| crystal | symmetry | system | theory | remark | result |
|---|---|---|---|---|---|
| monoclinic HfO2 | P21/c | Ba on Hf's site next to W on Hf's site, charge -1, spin 1/2, about C1 symmetry, nucleus: O with 1 W at 2.11 Å and 3 Hf at 2.17 to 2.36 Å, 2.11 Å from the atom with the most spin | DD-PBE0 on HSE06 geometries | - | ¹⁷O isotropic hyperfine coupling constant -0.68 MHz; ¹⁷O dipolar hyperfine coupling T (A∥ = a_iso + 2T) -7.02 MHz; ¹⁷O quadrupolar coupling constant CQ -1.75 MHz; atomic spin population (Voronoi partitioning) 0.057 electrons |
| ordered Hf0.5Zr0.5O2 | Pc | V_O–Ga_Hf, polar orthorhombic phase, Hf and Zr in alternate (001) planes, charge -2, spin 1/2, on the O site with 2 Hf and 1 Zr at a mean 2.11 Å, about C1 symmetry, nucleus: O with 1 Hf at 2.02 Å and 2 Zr at 2.03 to 2.11 Å, 5.68 Å from the atom with the most spin | PBEsol on HSE06 geometries | - | ¹⁷O isotropic hyperfine coupling constant -8.80 MHz; ¹⁷O dipolar hyperfine coupling T (A∥ = a_iso + 2T) -1.19 MHz; ¹⁷O quadrupolar coupling constant CQ -1.03 MHz; atomic spin population (Voronoi partitioning) 0.018 electrons |
| monoclinic zirconia | - | V_O–Sr_Zr, charge +1, spin 1/2, on the O site with 3 Zr at a mean 2.09 Å, about C1 symmetry, nucleus: O with 4 Zr at 2.17 to 2.27 Å, 2.82 Å from the atom with the most spin | PBEsol on HSE06 geometries | this charge is never the stable one | ¹⁷O isotropic hyperfine coupling constant -2.27 MHz; ¹⁷O dipolar hyperfine coupling T (A∥ = a_iso + 2T) -4.59 MHz; ¹⁷O quadrupolar coupling constant CQ -0.91 MHz; atomic spin population (Voronoi partitioning) 0.028 electrons |
| alpha-Al2O3 | R-3c | Ga on Al's site next to Y on Al's site, charge -1, spin 1/2, about C1 symmetry, nucleus: O with 2 Al at 1.70 to 1.78 Å and 1 Y at 2.03 Å, 2.39 Å from the atom with the most spin | r2SCAN on HSE06 geometries | this charge is never the stable one; in a test radical the isotropic part was over 25% off the all-electron value | ¹⁷O isotropic hyperfine coupling constant -80.5 MHz; ¹⁷O dipolar hyperfine coupling T (A∥ = a_iso + 2T) -13.5 MHz |
| beta-gallium oxide | C2/m | V_O–Ca_Ga, charge 0, spin 1/2, on the O site with 3 Ga at a mean 1.91 Å and the Ga site with 6 O at a mean 2.00 Å, about C1 symmetry, nucleus: O with 3 Ga at 1.86 to 1.92 Å, 3.5 Å from the atom with the most spin | DD-PBE0 on HSE06 geometries | this charge is never the stable one | ¹⁷O isotropic hyperfine coupling constant -17.0 MHz; ¹⁷O dipolar hyperfine coupling T (A∥ = a_iso + 2T) -2.09 MHz; ¹⁷O quadrupolar coupling constant CQ 7.04 MHz; atomic spin population (Voronoi partitioning) 0.020 electrons |
| hafnium silicate | I4_1/amd | Fe_Hf center, charge +1, spin 7/2, about C1 symmetry, nucleus: O with 1 Si at 1.69 Å and 1 Fe at 2.12 Å, 2.12 Å from the atom with the most spin | hybrid DFT (HSE06) | - | ¹⁷O isotropic hyperfine coupling constant -18.9 MHz; ¹⁷O dipolar hyperfine coupling T (A∥ = a_iso + 2T) -13.2 MHz; ¹⁷O quadrupolar coupling constant CQ -10.0 MHz; EFG asymmetry parameter η 0.77; atomic spin population (Voronoi partitioning) 0.719 electrons; site-projected net spin of s character (PAW sphere) 0.020 electrons |
| zinc oxide | - | V_Zn–S_O, charge +1, spin 1/2, about C1 symmetry, nucleus: O with 4 Zn at 1.92 to 1.99 Å, 3.15 Å from the atom with the most spin | r2SCAN on HSE06 geometries | in a test radical the isotropic part was over 25% off the all-electron value | ¹⁷O isotropic hyperfine coupling constant -7.25 MHz; ¹⁷O dipolar hyperfine coupling T (A∥ = a_iso + 2T) -3.79 MHz |
| rutile tin dioxide | - | Ga_Sn–Al_Sn, charge -1, spin 1/2, about Cs symmetry, nucleus: O with 1 Al at 2.09 Å, 1 Sn at 2.19 Å and 1 Ga at 2.23 Å, with the most spin | DD-PBE0 on HSE06 geometries | - | ¹⁷O isotropic hyperfine coupling constant -52.3 MHz; ¹⁷O dipolar hyperfine coupling T (A∥ = a_iso + 2T) -133 MHz; ¹⁷O quadrupolar coupling constant CQ -13.7 MHz; atomic spin population (Voronoi partitioning) 0.915 electrons |